Calculated properties

Compound; Symmetry; System; Theory; Calculated Eg [eV]
(100)-oriented Ru4Ni3 surface; No. 12; t_film = 8.5 Å; LDA; 0.00
VNi3; -; film with its surfaces parallel to the (10-10) planes, approximately 8 Å thick, with Pd on the outermost Ni sites; HSEsol; 0.00
InNbO4; P2/c; (010) surface, 5.8 Å film; PBEsol+DMFT; 4.80
Rh2In2Sn; No. 127; -; GGA-PBEsol; 0.00
PtRh5Al6; Cmmm; -; PBEsol+DMFT; 0.00
(100)-oriented Zr2CoNi surface; No. 11; t_film = 9.8 Å; HSE12; 0.00
(10-10)-oriented Ta2Mo2CN surface; No. 164; t_film = 13.4 Å; r2SCAN+SOC; 0.00
ordered In0.5Al0.5As0.5Sb0.5; No. 156; -; HSE; 0.36
InAl2GaBP5; No. 8; -; PBE0; 1.73
(110)-oriented Zr2Ti2N3 surface; No. 12; t_film = 9.0 Å; HSE; 0.00
(10-10)-oriented La2Zn6Ge3 surface; No. 189; t_film = 19.7 Å; HSEsol; 0.00
InGeS3; No. 162; nanosheet, 2-layer slab; MS0; 2.09
In3BiSSeTe4; Cm; -; LDA; 0.00
CsAcTe2; No. 166; -; HSE; 2.56
(100)-oriented LaRhNiSnAs surface; No. 129; t_film = 6.4 Å; r2SCAN+rVV10; 0.00
(001)-oriented KNaZnO2 surface; No. 15; t_film = 6.7 Å; HSE12; 3.36
La2AlSi; No. 26; -; LDA; 0.00
CaNiCN; -; film with its surfaces parallel to the (100) planes, roughly 9 angstroms thick, using the ordered phase's crystallographic axes, outermost calcium atoms replaced by lead; r²SCAN; 0.00
(11-20)-oriented In2Ga2BAs5 surface; No. 160; t_film = 8.0 Å; v2-sregTM; 0.87
(001)-oriented Ti2Au surface; No. 139; t_film = 5.6 Å; HSE03; 0.00
ordered NiBr0.5Cl1.5; No. 1; -; Hartree-Fock; 13.40
BaMgAuZn; No. 160; -; HSE12s+SOC; 0.00
Ti2Nb4Mo8AlAg; No. 12; -; HSE; 0.00
Sc8Ta; I4/mmm; (001) surface, 9.0 Å film; HSE; 0.00